Computed values

crystal & symmetry & system & theory & remark & result \\
\hline
SnP & P-3m1, #164 & Pb incorporated on the Sn sublattice, sublattice concentration 1/18 & GGA-PBE & - & density of states within about 0.4 eV of the Fermi level 0.211 states/eV per atom \\
HfZrH4 & Imma & - & GGA-PBEsol & - & density of states within about 0.4 eV of the Fermi level 0.227 states/eV per atom \\
Sc$_{6}$In$_{2}$CN & Fm-3m, #225 & - & GGA-PBE & - & density of states within about 0.4 eV of the Fermi level 0.349 states/eV per atom \\
Hf$_{2}$ZrSe$_{4}$Te$_{2}$ & P3m1, #156 & P incorporated on the Se sublattice (site 4 of 4), sublattice concentration 1/16 & r2SCAN+D3(BJ) & - & density of states within about 0.4 eV of the Fermi level 0.179 states/eV per atom \\
orthorhombic PtSi & - & As incorporated on the Si sublattice, sublattice concentration 1/16 & GGA-PBEsol & - & density of states within about 0.4 eV of the Fermi level 0.265 states/eV per atom \\
Ni$_{6}$TlAlN$_{2}$ & P4/mmm, #123 & - & r²SCAN & - & density of states within about 0.4 eV of the Fermi level 0.486 states/eV per atom; shear modulus (Hill average) 66.11 GPa; Young's modulus (Hill average) 178.8 GPa; elastic constant C11 323.9 GPa; elastic constant C12 144.2 GPa; elastic constant C13 145.6 GPa \\
C15 ScAl$_{2}$ & Fd-3m, #227 & - & DFT-LDA & - & density of states within about 0.4 eV of the Fermi level 0.557 states/eV per atom \\
AcN & P63mc & - & r²SCAN & - & density of states within about 0.4 eV of the Fermi level 0.047 states/eV per atom \\
Au$_{3}$Cu & P4/mmm, #123 & Fe incorporated on the Cu sublattice, sublattice concentration 1/8 & DFT-LDA & - & density of states within about 0.4 eV of the Fermi level 0.369 states/eV per atom; spin polarisation near the Fermi level -25.08 %; net spin moment of the cell 3.15 μB; largest spin moment on one atom 3.021 μB \\
Hf3S2Se2Te2 & - & As substituting for Te in a sheet, 1 in 6 & GGA-PBEsol & - & density of states within about 0.4 eV of the Fermi level 0.140 states/eV per atom \\
Heusler TiCo2Sn & Fm-3m & Zn substituting for Co, 1 in 16 & SCAN & - & density of states within about 0.4 eV of the Fermi level 0.224 states/eV per atom; spin polarisation near the Fermi level 47.15 %; net spin moment of the cell 15.1 μB; largest spin moment on one atom 1.302 μB \\
Nb$_{4}$AlC$_{3}$ MAX phase & - & - & GGA-PBEsol & - & density of states within about 0.4 eV of the Fermi level 0.295 states/eV per atom \\
FeI2 & P-3m1 & neutral H interstitial, 24-atom cell & r2SCAN+rVV10 & - & density of states within about 0.4 eV of the Fermi level 0.255 states/eV per atom; spin polarisation near the Fermi level -8.74 %; net spin moment of the cell 0.672 μB; largest spin moment on one atom 3.482 μB \\
BaSc$_{4}$Si$_{3}$ & P4/mmm, #123 & neutral Sc monovacancy, 32-atom supercell & GGA-PBE & - & density of states within about 0.4 eV of the Fermi level 0.808 states/eV per atom \\
LiIrAl2 & Fm-3m & neutral Li vacancy, 32-atom cell & GGA-PBEsol & - & density of states within about 0.4 eV of the Fermi level 0.386 states/eV per atom \\
BaAlGe & P-6m2, #187 & Zn incorporated on the Al sublattice, (0001) biaxial strain ε$_{∥}$ = +2.25% (ordered-cell indexing), 1 of 8 sublattice sites & GGA-PBE & - & density of states within about 0.4 eV of the Fermi level 0.535 states/eV per atom \\
YCo$_{2}$Ge$_{2}$ & I4/mmm, #139 & Pd incorporated on the Co sublattice, sublattice concentration 1/10 & GGA-PBEsol & - & density of states within about 0.4 eV of the Fermi level 0.740 states/eV per atom \\
Pd$_{4}$AuAgSn$_{4}$ & Pm, #6 & - & revTPSS & - & density of states within about 0.4 eV of the Fermi level 0.327 states/eV per atom \\
LiAl & I4$_{1}$/amd, #141 & Ga incorporated on the Li sublattice, -0.75% biaxial strain in the (001) plane, 1/16 doping & GGA-PBEsol & - & density of states within about 0.4 eV of the Fermi level 0.201 states/eV per atom \\
orthorhombic PdSe$_{2}$ & - & neutral Se on the Pd site, 24-atom supercell & rVV10 & - & density of states within about 0.4 eV of the Fermi level 0.564 states/eV per atom \\
Ta$_{4}$N$_{4}$Se$_{3}$S & I4mm, #107 & - & GGA-PBEsol & - & density of states within about 0.4 eV of the Fermi level 0.098 states/eV per atom; shear modulus (Hill average) 64.93 GPa; Young's modulus (Hill average) 176.1 GPa; highest zone-centre vibration of the computed cell 725.8 cm⁻¹; energy of mixing from TaNS and TaNSe in the P4/nmm structure 7.941 meV/atom; Poisson's ratio (Hill average) 0.356 \\
V2B3 & Cmcm & - & GGA-PBE & - & density of states within about 0.4 eV of the Fermi level 0.401 states/eV per atom \\
TaWC & P3m1, #156 & neutral Ta monovacancy, 27-atom supercell & GGA-PBE & - & density of states within about 0.4 eV of the Fermi level 0.443 states/eV per atom \\
CrMo & Pm-3m & - & WC & doubtful & density of states within about 0.4 eV of the Fermi level 0.690 states/eV per atom; energy of mixing from Cr and Mo in the Im-3m structure 60.18 meV/atom \\
ZrHg$_{3}$ & Pm-3m, #221 & Sn incorporated on the Zr sublattice, sublattice concentration 1/8 & GGA-PBE & - & density of states within about 0.4 eV of the Fermi level 0.623 states/eV per atom \\
La$_{8}$SnPb$_{5}$ & I-4, #82 & - & GGA-PBEsol & - & density of states within about 0.4 eV of the Fermi level 0.694 states/eV per atom; energy of mixing from La4Pb3 and La4Sn3 in the I-43d structure -0.048 meV/atom \\
TiMoSi & Ima2, #46 & Ga incorporated on the Si sublattice, sublattice concentration 1/8 & r²SCAN & - & density of states within about 0.4 eV of the Fermi level 0.702 states/eV per atom \\
HfSnSe$_{2}$Te$_{2}$ & Pm, #6 & - & PBE+D3(BJ) & - & density of states within about 0.4 eV of the Fermi level 0.323 states/eV per atom \\
WSiC$_{2}$ & P3m1, #156 & B incorporated on the C sublattice (next to 3 Si and 1 W), sublattice concentration 1/18 & GGA-PBE & - & density of states within about 0.4 eV of the Fermi level 0.267 states/eV per atom \\
In$_{4}$BAs$_{2}$Sb$_{3}$ & Cm, #8 & neutral In on the As site (site 2 of 2), 30-atom supercell & GGA-PBEsol & - & density of states within about 0.4 eV of the Fermi level 0.246 states/eV per atom \\
WMoSi4 & P21/m & neutral Si vacancy (next to 3 Mo, 5 Si and 2 W), 24-atom cell & GGA-PBE & - & density of states within about 0.4 eV of the Fermi level 0.387 states/eV per atom \\
InBi & P4/nmm, #129 & Sn incorporated on the Bi sublattice, 25% Sn doping, +0.5% biaxial strain in the (001) plane & GGA-PBE & - & density of states within about 0.4 eV of the Fermi level 0.484 states/eV per atom \\